Relaxed structures from a DFT study of the etch step CF4(g) → CF3 (near the surface, with no covalent bond to it) + F (on 1 Cu), with the surface's Cu-Cu and Cu-Cu formed (CF4 breaking its C-F bond) on bare Cu2O(111)

They can include metastable forms, forms that only their symmetry keeps from distorting, and reference structures, such as a clean host or a free molecule. Many lattices were held, and may come from another functional. Learned potentials proposed many of the starting structures, and made any amorphous part.

A slab (1 C, 64 Cu, 4 F and 32 O atoms), relaxed in r2SCAN+rVV10 with the first 48 atoms held:
101
Lattice="11.9648 0 0 -5.9824 10.3618 0 0 0 25" pbc="T T F"
O 3.5 1.739 6
O 9.482 1.739 6
O 0.509 6.92 6
O 6.491 6.92 6
Cu -1.04 2.603 6.627
Cu 4.942 2.603 6.627
Cu -4.031 7.784 6.627
Cu 1.951 7.784 6.627
Cu 3.378 0.077 6.687
Cu 9.361 0.077 6.687
Cu 2.124 2.662 6.716
Cu 8.107 2.662 6.716
Cu 0.387 5.258 6.687
Cu 6.369 5.258 6.687
Cu -0.867 7.843 6.716
Cu 5.116 7.843 6.716
O 0.505 3.472 7.111
O 6.487 3.472 7.111
O -2.486 8.653 7.111
O 3.496 8.653 7.111
Cu -2.011 4.684 7.224
Cu 3.971 4.684 7.224
Cu -5.002 9.865 7.224
Cu 0.98 9.865 7.224
O -0.15 0.395 8.472
O 5.833 0.395 8.472
O -3.141 5.576 8.472
O 2.841 5.576 8.472
Cu 0.05 3.676 8.914
Cu 6.032 3.676 8.914
Cu -2.941 8.857 8.914
Cu 3.041 8.857 8.914
Cu 1.334 1.229 9.211
Cu 4.325 1.218 9.158
Cu 7.316 1.229 9.211
Cu 10.307 1.218 9.158
Cu -1.658 6.41 9.211
Cu 1.334 6.399 9.158
Cu 4.325 6.41 9.211
Cu 7.316 6.399 9.158
Cu 2.772 3.872 9.252
Cu 8.754 3.872 9.252
Cu -0.219 9.053 9.252
Cu 5.763 9.053 9.252
O 2.842 2.11 9.836
O 8.824 2.11 9.836
O -0.149 7.291 9.836
O 5.833 7.291 9.836
O 5.716 3.75 10.742
O -0.243 3.793 10.734
O -3.258 8.914 10.741
O 2.75 8.976 10.737
Cu -1.751 4.719 11.288
Cu 1.282 4.714 11.277
Cu 1.243 9.884 11.314
Cu 4.284 9.895 11.266
Cu 5.752 2.024 11.442
Cu -0.237 2.069 11.425
Cu 4.247 4.65 11.439
Cu 7.208 4.641 11.399
Cu -3.227 7.19 11.447
Cu 2.744 7.255 11.435
Cu -4.727 9.804 11.448
Cu -1.766 9.828 11.366
Cu 8.721 1.793 11.668
Cu 2.803 1.881 11.667
Cu -0.241 6.954 11.668
Cu 5.741 7.09 11.664
O 5.719 0.293 12.097
O 11.744 0.349 12.108
O 2.754 5.534 12.111
O 8.709 5.464 12.121
Cu 9.012 3.998 13.299
Cu -0.122 9.178 13.288
O -0.334 6.302 13.442
O 8.615 1.205 13.457
O 2.811 1.537 13.496
Cu 2.361 4.24 13.451
O 5.68 6.841 13.502
Cu 5.207 9.555 13.521
Cu 7.224 2.367 13.825
Cu 4.299 2.575 13.825
Cu 5.745 5.024 13.796
Cu -1.742 7.435 13.843
Cu 7.24 7.782 13.802
Cu -3.102 10.085 13.81
Cu -0.326 4.507 13.913
Cu 2.614 9.779 13.94
Cu 10.164 2.043 13.992
Cu 1.203 2.246 14.002
Cu 1.131 7.268 13.998
Cu 4.073 7.534 14.025
O 5.825 3.338 14.41
O -3.144 8.398 14.425
O -0.348 2.856 14.669
O 2.529 8.142 14.713
F -5.828 10.232 16.144
F 10.079 0.13 16.824
F 5.078 8.574 17.047
C 5.248 9.886 17.078
F 5.695 10.253 18.264

A slab (1 C, 64 Cu, 4 F and 32 O atoms), relaxed in r2SCAN+rVV10 with the first 48 atoms held:
101
Lattice="11.9648 0 0 -5.9824 10.3618 0 0 0 25" pbc="T T F"
O 3.5 1.739 6
O 9.482 1.739 6
O 0.509 6.92 6
O 6.491 6.92 6
Cu -1.04 2.603 6.627
Cu 4.942 2.603 6.627
Cu -4.031 7.784 6.627
Cu 1.951 7.784 6.627
Cu 3.378 0.077 6.687
Cu 9.361 0.077 6.687
Cu 2.124 2.662 6.716
Cu 8.107 2.662 6.716
Cu 0.387 5.258 6.687
Cu 6.369 5.258 6.687
Cu -0.867 7.843 6.716
Cu 5.116 7.843 6.716
O 0.505 3.472 7.111
O 6.487 3.472 7.111
O -2.486 8.653 7.111
O 3.496 8.653 7.111
Cu -2.011 4.684 7.224
Cu 3.971 4.684 7.224
Cu -5.002 9.865 7.224
Cu 0.98 9.865 7.224
O -0.15 0.395 8.472
O 5.833 0.395 8.472
O -3.141 5.576 8.472
O 2.841 5.576 8.472
Cu 0.05 3.676 8.914
Cu 6.032 3.676 8.914
Cu -2.941 8.857 8.914
Cu 3.041 8.857 8.914
Cu 1.334 1.229 9.211
Cu 4.325 1.218 9.158
Cu 7.316 1.229 9.211
Cu 10.307 1.218 9.158
Cu -1.658 6.41 9.211
Cu 1.334 6.399 9.158
Cu 4.325 6.41 9.211
Cu 7.316 6.399 9.158
Cu 2.772 3.872 9.252
Cu 8.754 3.872 9.252
Cu -0.219 9.053 9.252
Cu 5.763 9.053 9.252
O 2.842 2.11 9.836
O 8.824 2.11 9.836
O -0.149 7.291 9.836
O 5.833 7.291 9.836
O -0.232 3.841 10.734
O 5.723 3.767 10.733
O -3.228 8.93 10.742
O 2.754 8.947 10.749
Cu -1.773 4.713 11.285
Cu 1.299 4.724 11.311
Cu -1.729 9.905 11.262
Cu 5.748 2.043 11.431
Cu -0.211 2.114 11.389
Cu 7.21 4.641 11.431
Cu 4.27 4.695 11.421
Cu -4.716 9.812 11.377
Cu 4.261 9.831 11.378
Cu 1.288 9.862 11.409
Cu -3.237 7.219 11.467
Cu 2.748 7.232 11.451
Cu 2.806 1.835 11.674
Cu 8.835 1.941 11.668
Cu -0.233 6.955 11.661
Cu 5.736 7.156 11.679
O -0.212 0.37 11.999
O 5.763 0.316 12.087
O 2.774 5.526 12.138
O 8.708 5.488 12.118
Cu -0.549 9.248 13.3
Cu 2.491 4.134 13.41
O -0.209 6.343 13.441
O 2.885 1.322 13.476
O 8.833 1.697 13.505
O 5.677 6.972 13.509
Cu 9.299 4.402 13.569
Cu 5.76 5.137 13.694
Cu 5.654 10.133 13.723
Cu 4.307 2.467 13.775
Cu 7.296 2.678 13.762
Cu 1.137 7.547 13.814
Cu 2.753 10.238 13.755
Cu 7.318 7.7 13.931
Cu -2.983 9.894 13.918
Cu -0.124 4.596 14.027
Cu -1.682 7.297 13.994
Cu 1.379 2.162 14.101
Cu 10.419 2.366 14.132
Cu 4.136 7.791 14.156
O 5.743 3.43 14.263
O 2.509 8.566 14.349
O -3.065 8.236 14.614
O -0.022 2.99 14.851
F 5.479 9.304 15.293
F 2.828 5.796 15.529
C 3.826 6.715 15.763
F 4.91 6.013 16.133
F 3.445 7.452 16.795

A slab (1 C, 64 Cu, 4 F and 32 O atoms), relaxed in r2SCAN+rVV10 with the first 48 atoms held:
101
Lattice="11.9648 0 0 -5.9824 10.3618 0 0 0 25" pbc="T T F"
O 3.5 1.739 6
O 9.482 1.739 6
O 0.509 6.92 6
O 6.491 6.92 6
Cu -1.04 2.603 6.627
Cu 4.942 2.603 6.627
Cu -4.031 7.784 6.627
Cu 1.951 7.784 6.627
Cu 3.378 0.077 6.687
Cu 9.361 0.077 6.687
Cu 2.124 2.662 6.716
Cu 8.107 2.662 6.716
Cu 0.387 5.258 6.687
Cu 6.369 5.258 6.687
Cu -0.867 7.843 6.716
Cu 5.116 7.843 6.716
O 0.505 3.472 7.111
O 6.487 3.472 7.111
O -2.486 8.653 7.111
O 3.496 8.653 7.111
Cu -2.011 4.684 7.224
Cu 3.971 4.684 7.224
Cu -5.002 9.865 7.224
Cu 0.98 9.865 7.224
O -0.15 0.395 8.472
O 5.833 0.395 8.472
O -3.141 5.576 8.472
O 2.841 5.576 8.472
Cu 0.05 3.676 8.914
Cu 6.032 3.676 8.914
Cu -2.941 8.857 8.914
Cu 3.041 8.857 8.914
Cu 1.334 1.229 9.211
Cu 4.325 1.218 9.158
Cu 7.316 1.229 9.211
Cu 10.307 1.218 9.158
Cu -1.658 6.41 9.211
Cu 1.334 6.399 9.158
Cu 4.325 6.41 9.211
Cu 7.316 6.399 9.158
Cu 2.772 3.872 9.252
Cu 8.754 3.872 9.252
Cu -0.219 9.053 9.252
Cu 5.763 9.053 9.252
O 2.842 2.11 9.836
O 8.824 2.11 9.836
O -0.149 7.291 9.836
O 5.833 7.291 9.836
O -0.257 3.778 10.731
O 5.762 3.793 10.746
O 2.74 8.925 10.737
O -3.252 8.982 10.74
Cu -1.745 4.733 11.285
Cu 1.276 4.697 11.254
Cu -4.776 9.885 11.303
Cu 1.268 9.901 11.308
Cu -0.259 2.05 11.409
Cu 5.761 2.067 11.443
Cu 4.283 4.67 11.441
Cu 7.248 4.695 11.416
Cu -3.189 7.265 11.449
Cu 4.238 9.76 11.449
Cu -1.74 9.863 11.352
Cu 2.764 7.206 11.451
Cu 2.846 1.864 11.676
Cu 8.72 1.853 11.667
Cu -0.191 6.94 11.67
Cu 5.842 7.175 11.668
O 5.734 0.33 12.076
O 11.675 0.335 12.108
O 2.758 5.479 12.111
O 8.753 5.545 12.119
Cu -0.093 9.226 13.285
Cu 2.361 4.117 13.374
Cu 9.094 4.172 13.39
O -0.192 6.268 13.443
O 2.927 1.446 13.504
O 8.595 1.432 13.482
O 5.899 7.07 13.512
Cu -5.494 9.939 13.675
Cu 4.331 2.611 13.802
Cu 7.197 2.592 13.8
Cu 5.851 5.243 13.768
Cu 4.242 7.825 13.797
Cu 2.482 9.973 13.799
Cu -0.209 4.469 13.921
Cu 1.245 7.339 13.904
Cu -1.563 7.4 13.945
Cu 1.292 2.104 14.036
Cu 10.201 2.165 13.996
Cu -4.459 7.792 14.008
Cu -3.014 10.027 13.991
O 5.771 3.545 14.352
O 2.639 8.31 14.481
O -0.231 2.815 14.677
O -2.89 8.364 14.68
F 5.01 9.967 16.32
F 9.136 0.691 16.598
C 4.031 10.243 17.182
F 3.434 9.126 17.544
F 10.526 0.482 18.242

A slab (1 C, 64 Cu, 4 F and 32 O atoms), relaxed in r2SCAN+rVV10 with the first 48 atoms held:
101
Lattice="11.9648 0 0 -5.9824 10.3618 0 0 0 25" pbc="T T F"
O 3.5 1.739 6
O 9.482 1.739 6
O 0.509 6.92 6
O 6.491 6.92 6
Cu -1.04 2.603 6.627
Cu 4.942 2.603 6.627
Cu -4.031 7.784 6.627
Cu 1.951 7.784 6.627
Cu 3.378 0.077 6.687
Cu 9.361 0.077 6.687
Cu 2.124 2.662 6.716
Cu 8.107 2.662 6.716
Cu 0.387 5.258 6.687
Cu 6.369 5.258 6.687
Cu -0.867 7.843 6.716
Cu 5.116 7.843 6.716
O 0.505 3.472 7.111
O 6.487 3.472 7.111
O -2.486 8.653 7.111
O 3.496 8.653 7.111
Cu -2.011 4.684 7.224
Cu 3.971 4.684 7.224
Cu -5.002 9.865 7.224
Cu 0.98 9.865 7.224
O -0.15 0.395 8.472
O 5.833 0.395 8.472
O -3.141 5.576 8.472
O 2.841 5.576 8.472
Cu 0.05 3.676 8.914
Cu 6.032 3.676 8.914
Cu -2.941 8.857 8.914
Cu 3.041 8.857 8.914
Cu 1.334 1.229 9.211
Cu 4.325 1.218 9.158
Cu 7.316 1.229 9.211
Cu 10.307 1.218 9.158
Cu -1.658 6.41 9.211
Cu 1.334 6.399 9.158
Cu 4.325 6.41 9.211
Cu 7.316 6.399 9.158
Cu 2.772 3.872 9.252
Cu 8.754 3.872 9.252
Cu -0.219 9.053 9.252
Cu 5.763 9.053 9.252
O 2.842 2.11 9.836
O 8.824 2.11 9.836
O -0.149 7.291 9.836
O 5.833 7.291 9.836
O -0.247 3.831 10.733
O 5.728 3.783 10.732
O 2.731 8.937 10.736
O -3.259 8.97 10.738
Cu 1.309 4.687 11.284
Cu -1.753 4.752 11.291
Cu 1.246 9.904 11.29
Cu -0.244 2.112 11.411
Cu 5.735 2.067 11.447
Cu 7.2 4.696 11.396
Cu 4.234 9.813 11.375
Cu -4.729 9.858 11.446
Cu -1.773 9.875 11.383
Cu 4.263 4.638 11.477
Cu 2.77 7.226 11.46
Cu -3.243 7.258 11.47
Cu 8.719 1.791 11.669
Cu 2.751 2.037 11.669
Cu -0.287 6.986 11.67
Cu 5.771 7.143 11.663
O 11.681 0.375 12.037
O 5.718 0.335 12.071
O 2.767 5.5 12.13
O 8.708 5.519 12.096
Cu 8.97 4.076 13.305
Cu -0.009 9.264 13.307
O 8.586 1.247 13.464
O 2.691 1.953 13.514
O -0.493 6.411 13.46
O 5.776 7.031 13.493
Cu 1.971 4.738 13.686
Cu 5.86 5.215 13.725
Cu 2.764 0.126 13.755
Cu 7.217 2.45 13.786
Cu 4.286 2.849 13.76
Cu -1.791 7.676 13.791
Cu 7.296 8.041 13.788
Cu 5.773 10.174 13.78
Cu 4.11 7.689 13.921
Cu 2.424 9.81 13.88
Cu 1.056 7.252 14.003
Cu 10.076 2.132 14.09
Cu 1.056 2.534 14.096
Cu -0.507 4.665 14.051
O 5.87 3.515 14.315
O -3.097 8.781 14.296
O 2.491 8.144 14.58
O -0.516 3.029 14.817
F 5.84 9.388 15.368
F 9.3 0.012 16.599
C 3.662 9.186 17.098
F 2.6 8.571 17.594
F 4.599 9.317 18.013

A slab (1 C, 64 Cu, 4 F and 32 O atoms), relaxed in r2SCAN+rVV10 with the first 48 atoms held:
101
Lattice="11.9648 0 0 -5.9824 10.3618 0 0 0 25" pbc="T T F"
O 3.5 1.739 6
O 9.482 1.739 6
O 0.509 6.92 6
O 6.491 6.92 6
Cu -1.04 2.603 6.627
Cu 4.942 2.603 6.627
Cu -4.031 7.784 6.627
Cu 1.951 7.784 6.627
Cu 3.378 0.077 6.687
Cu 9.361 0.077 6.687
Cu 2.124 2.662 6.716
Cu 8.107 2.662 6.716
Cu 0.387 5.258 6.687
Cu 6.369 5.258 6.687
Cu -0.867 7.843 6.716
Cu 5.116 7.843 6.716
O 0.505 3.472 7.111
O 6.487 3.472 7.111
O -2.486 8.653 7.111
O 3.496 8.653 7.111
Cu -2.011 4.684 7.224
Cu 3.971 4.684 7.224
Cu -5.002 9.865 7.224
Cu 0.98 9.865 7.224
O -0.15 0.395 8.472
O 5.833 0.395 8.472
O -3.141 5.576 8.472
O 2.841 5.576 8.472
Cu 0.05 3.676 8.914
Cu 6.032 3.676 8.914
Cu -2.941 8.857 8.914
Cu 3.041 8.857 8.914
Cu 1.334 1.229 9.211
Cu 4.325 1.218 9.158
Cu 7.316 1.229 9.211
Cu 10.307 1.218 9.158
Cu -1.658 6.41 9.211
Cu 1.334 6.399 9.158
Cu 4.325 6.41 9.211
Cu 7.316 6.399 9.158
Cu 2.772 3.872 9.252
Cu 8.754 3.872 9.252
Cu -0.219 9.053 9.252
Cu 5.763 9.053 9.252
O 2.842 2.11 9.836
O 8.824 2.11 9.836
O -0.149 7.291 9.836
O 5.833 7.291 9.836
O -0.261 3.775 10.73
O 5.766 3.798 10.747
O 2.738 8.93 10.737
O -3.251 8.983 10.741
Cu -1.749 4.734 11.281
Cu 1.269 4.695 11.257
Cu -4.775 9.884 11.305
Cu -1.738 9.866 11.349
Cu 1.267 9.9 11.313
Cu -0.262 2.047 11.404
Cu 5.769 2.072 11.443
Cu 4.284 4.675 11.436
Cu 7.249 4.7 11.421
Cu 2.761 7.212 11.45
Cu -3.189 7.267 11.451
Cu 4.239 9.758 11.452
Cu 2.861 1.865 11.677
Cu 8.726 1.852 11.668
Cu -0.202 6.942 11.669
Cu 5.834 7.184 11.668
O 5.736 0.334 12.075
O 11.676 0.334 12.108
O 2.754 5.482 12.1
O 8.753 5.548 12.124
Cu -0.121 9.236 13.292
Cu 2.385 4.117 13.365
Cu 9.119 4.188 13.401
O -0.208 6.27 13.441
O 2.959 1.443 13.505
O 8.607 1.446 13.49
O 5.874 7.097 13.511
Cu -5.473 9.971 13.682
Cu 4.354 2.62 13.8
Cu 7.212 2.612 13.797
Cu 5.842 5.269 13.763
Cu 4.201 7.835 13.772
Cu 2.478 9.996 13.833
Cu -0.2 4.472 13.914
Cu 1.219 7.351 13.906
Cu 1.323 2.104 14.028
Cu 10.22 2.169 13.992
Cu -1.579 7.399 13.951
Cu -4.475 7.801 14.006
Cu -3 10.025 13.998
O 5.786 3.569 14.344
O 2.609 8.322 14.484
O -0.203 2.813 14.661
O -2.907 8.36 14.69
F 5.232 10.061 16.099
F 5.425 7.976 16.669
C 5.606 9.223 17.075
F -5.081 9.422 17.347
F 4.873 9.456 18.146

A slab (1 C, 64 Cu, 4 F and 32 O atoms), relaxed in r2SCAN+rVV10 with the first 48 atoms held:
101
Lattice="11.9648 0 0 -5.9824 10.3618 0 0 0 25" pbc="T T F"
O 3.5 1.739 6
O 9.482 1.739 6
O 0.509 6.92 6
O 6.491 6.92 6
Cu -1.04 2.603 6.627
Cu 4.942 2.603 6.627
Cu -4.031 7.784 6.627
Cu 1.951 7.784 6.627
Cu 3.378 0.077 6.687
Cu 9.361 0.077 6.687
Cu 2.124 2.662 6.716
Cu 8.107 2.662 6.716
Cu 0.387 5.258 6.687
Cu 6.369 5.258 6.687
Cu -0.867 7.843 6.716
Cu 5.116 7.843 6.716
O 0.505 3.472 7.111
O 6.487 3.472 7.111
O -2.486 8.653 7.111
O 3.496 8.653 7.111
Cu -2.011 4.684 7.224
Cu 3.971 4.684 7.224
Cu -5.002 9.865 7.224
Cu 0.98 9.865 7.224
O -0.15 0.395 8.472
O 5.833 0.395 8.472
O -3.141 5.576 8.472
O 2.841 5.576 8.472
Cu 0.05 3.676 8.914
Cu 6.032 3.676 8.914
Cu -2.941 8.857 8.914
Cu 3.041 8.857 8.914
Cu 1.334 1.229 9.211
Cu 4.325 1.218 9.158
Cu 7.316 1.229 9.211
Cu 10.307 1.218 9.158
Cu -1.658 6.41 9.211
Cu 1.334 6.399 9.158
Cu 4.325 6.41 9.211
Cu 7.316 6.399 9.158
Cu 2.772 3.872 9.252
Cu 8.754 3.872 9.252
Cu -0.219 9.053 9.252
Cu 5.763 9.053 9.252
O 2.842 2.11 9.836
O 8.824 2.11 9.836
O -0.149 7.291 9.836
O 5.833 7.291 9.836
O -0.261 3.745 10.74
O 5.735 3.779 10.74
O -3.233 8.941 10.74
O 2.739 8.951 10.738
Cu 1.249 4.691 11.287
Cu 7.261 4.705 11.283
Cu -4.732 9.896 11.289
Cu 1.247 9.904 11.308
Cu -0.247 2.022 11.443
Cu 5.731 2.058 11.437
Cu -1.736 4.627 11.416
Cu 4.243 4.655 11.383
Cu -3.205 7.219 11.442
Cu 2.775 7.225 11.43
Cu -1.733 9.818 11.384
Cu 4.241 9.814 11.397
Cu 2.727 1.809 11.665
Cu 8.691 1.847 11.663
Cu -0.136 7.016 11.668
Cu 5.837 7.003 11.67
O 5.714 0.333 12.098
O 11.703 0.298 12.114
O 2.755 5.497 12.085
O 8.759 5.496 12.117
Cu 2.481 4.109 13.359
Cu 8.351 4.187 13.439
Cu 0.036 9.332 13.393
Cu 6.101 9.27 13.366
O 2.619 1.285 13.463
O 8.582 1.412 13.475
O -0.077 6.543 13.476
O 5.861 6.489 13.472
Cu 2.612 9.957 13.831
Cu 1.119 2.241 13.927
Cu 4.092 2.295 13.921
Cu 10.098 2.4 13.859
Cu -0.093 4.739 13.871
Cu 5.812 4.696 13.914
Cu -1.591 7.502 13.908
Cu 1.435 7.477 13.938
Cu 4.381 7.517 13.864
Cu -3.326 9.849 13.896
Cu 7.047 2.275 13.983
Cu 7.392 7.375 13.973
O -0.345 3.086 14.542
O 2.91 8.317 14.529
O 5.563 3.057 14.626
O -3.101 8.201 14.595
F 11.483 0.11 15.883
F 9.483 0.481 16.628
C 4.673 10.296 16.918
F 4.525 9.005 17.142
F 11.168 0.522 17.984

A slab (1 C, 64 Cu, 4 F and 32 O atoms), relaxed in r2SCAN+rVV10 with the first 48 atoms held:
101
Lattice="11.9648 0 0 -5.9824 10.3618 0 0 0 25" pbc="T T F"
O 3.5 1.739 6
O 9.482 1.739 6
O 0.509 6.92 6
O 6.491 6.92 6
Cu -1.04 2.603 6.627
Cu 4.942 2.603 6.627
Cu -4.031 7.784 6.627
Cu 1.951 7.784 6.627
Cu 3.378 0.077 6.687
Cu 9.361 0.077 6.687
Cu 2.124 2.662 6.716
Cu 8.107 2.662 6.716
Cu 0.387 5.258 6.687
Cu 6.369 5.258 6.687
Cu -0.867 7.843 6.716
Cu 5.116 7.843 6.716
O 0.505 3.472 7.111
O 6.487 3.472 7.111
O -2.486 8.653 7.111
O 3.496 8.653 7.111
Cu -2.011 4.684 7.224
Cu 3.971 4.684 7.224
Cu -5.002 9.865 7.224
Cu 0.98 9.865 7.224
O -0.15 0.395 8.472
O 5.833 0.395 8.472
O -3.141 5.576 8.472
O 2.841 5.576 8.472
Cu 0.05 3.676 8.914
Cu 6.032 3.676 8.914
Cu -2.941 8.857 8.914
Cu 3.041 8.857 8.914
Cu 1.334 1.229 9.211
Cu 4.325 1.218 9.158
Cu 7.316 1.229 9.211
Cu 10.307 1.218 9.158
Cu -1.658 6.41 9.211
Cu 1.334 6.399 9.158
Cu 4.325 6.41 9.211
Cu 7.316 6.399 9.158
Cu 2.772 3.872 9.252
Cu 8.754 3.872 9.252
Cu -0.219 9.053 9.252
Cu 5.763 9.053 9.252
O 2.842 2.11 9.836
O 8.824 2.11 9.836
O -0.149 7.291 9.836
O 5.833 7.291 9.836
O -0.258 3.751 10.74
O 5.717 3.755 10.738
O -3.224 8.927 10.741
O 2.752 8.956 10.74
Cu 1.253 4.693 11.294
Cu 7.239 4.69 11.271
Cu -4.714 9.894 11.29
Cu 1.25 9.9 11.297
Cu -0.243 2.025 11.436
Cu 5.737 2.032 11.436
Cu -1.742 4.626 11.407
Cu 4.235 4.648 11.386
Cu -3.208 7.199 11.434
Cu 2.781 7.23 11.433
Cu -1.724 9.801 11.392
Cu 4.259 9.821 11.385
Cu 2.726 1.811 11.662
Cu 8.71 1.821 11.666
Cu -0.147 7.018 11.669
Cu 5.824 6.985 11.67
O 5.722 0.311 12.114
O 11.721 0.302 12.11
O 2.756 5.502 12.093
O 8.739 5.474 12.107
Cu 6.033 9.205 13.306
Cu 2.495 4.108 13.367
Cu 8.371 4.098 13.375
Cu 0.094 9.294 13.385
O 2.609 1.293 13.458
O 8.619 1.315 13.468
O 5.855 6.426 13.464
O -0.097 6.531 13.475
Cu 1.11 2.248 13.919
Cu 4.103 2.271 13.913
Cu 10.105 2.342 13.865
Cu 5.825 4.632 13.902
Cu -0.11 4.727 13.867
Cu 7.374 7.349 13.939
Cu 4.377 7.44 13.897
Cu -1.611 7.501 13.888
Cu -3.357 9.847 13.852
Cu 2.642 9.871 13.872
Cu 7.084 2.189 13.967
Cu 1.433 7.418 13.968
O -0.359 3.077 14.545
O 5.604 2.987 14.606
O -3.132 8.201 14.555
O 2.912 8.232 14.582
F 11.151 0.051 15.825
F 1.177 0.534 16.536
C 6.053 10.214 16.805
F 6.334 8.925 16.881
F 11.522 0.271 17.945

A slab (64 Cu and 32 O atoms), relaxed in r2SCAN+rVV10 with the first 48 atoms held:
96
Lattice="11.9648 0 0 -5.9824 10.3618 0 0 0 25" pbc="T T F"
O 3.5 1.739 6
O 9.482 1.739 6
O 0.509 6.92 6
O 6.491 6.92 6
Cu -1.04 2.603 6.627
Cu 4.942 2.603 6.627
Cu -4.031 7.784 6.627
Cu 1.951 7.784 6.627
Cu 3.378 0.077 6.687
Cu 9.361 0.077 6.687
Cu 2.124 2.662 6.716
Cu 8.107 2.662 6.716
Cu 0.387 5.258 6.687
Cu 6.369 5.258 6.687
Cu -0.867 7.843 6.716
Cu 5.116 7.843 6.716
O 0.505 3.472 7.111
O 6.487 3.472 7.111
O -2.486 8.653 7.111
O 3.496 8.653 7.111
Cu -2.011 4.684 7.224
Cu 3.971 4.684 7.224
Cu -5.002 9.865 7.224
Cu 0.98 9.865 7.224
O -0.15 0.395 8.472
O 5.833 0.395 8.472
O -3.141 5.576 8.472
O 2.841 5.576 8.472
Cu 0.05 3.676 8.914
Cu 6.032 3.676 8.914
Cu -2.941 8.857 8.914
Cu 3.041 8.857 8.914
Cu 1.334 1.229 9.211
Cu 4.325 1.218 9.158
Cu 7.316 1.229 9.211
Cu 10.307 1.218 9.158
Cu -1.658 6.41 9.211
Cu 1.334 6.399 9.158
Cu 4.325 6.41 9.211
Cu 7.316 6.399 9.158
Cu 2.772 3.872 9.252
Cu 8.754 3.872 9.252
Cu -0.219 9.053 9.252
Cu 5.763 9.053 9.252
O 2.842 2.11 9.836
O 8.824 2.11 9.836
O -0.149 7.291 9.836
O 5.833 7.291 9.836
O -0.255 3.785 10.73
O 5.706 3.791 10.738
O -3.244 8.922 10.739
O 2.765 8.977 10.745
Cu -1.762 4.719 11.276
Cu 1.268 4.72 11.255
Cu -1.752 9.873 11.311
Cu 1.264 9.879 11.339
Cu 4.307 9.879 11.281
Cu -0.218 2.059 11.411
Cu 5.742 2.065 11.436
Cu 4.239 4.697 11.437
Cu 7.199 4.662 11.42
Cu 2.735 7.258 11.448
Cu -3.225 7.202 11.45
Cu -4.717 9.785 11.455
Cu 8.69 1.846 11.673
Cu 2.822 1.867 11.671
Cu -0.232 6.94 11.669
Cu 5.722 7.168 11.666
O -0.197 0.344 12.111
O 5.74 0.324 12.062
O 2.725 5.538 12.118
O 8.711 5.479 12.122
Cu 9.074 4.059 13.333
Cu -0.292 9.215 13.27
Cu 2.341 4.181 13.395
O -0.293 6.257 13.437
O 8.528 1.366 13.487
O 2.871 1.479 13.497
O 5.619 7.065 13.509
Cu 5.014 9.892 13.653
Cu 4.29 2.62 13.797
Cu 7.148 2.554 13.795
Cu 5.671 5.238 13.762
Cu 7.26 7.854 13.804
Cu -2.988 10.027 13.823
Cu -0.302 4.456 13.903
Cu -1.711 7.364 13.868
Cu 10.151 2.057 14.018
Cu 1.246 2.169 13.998
Cu 1.094 7.352 13.971
Cu 4.005 7.75 14.026
Cu 2.521 9.952 13.993
O 5.742 3.538 14.341
O -3.092 8.347 14.454
O -0.305 2.8 14.655
O 2.433 8.295 14.709
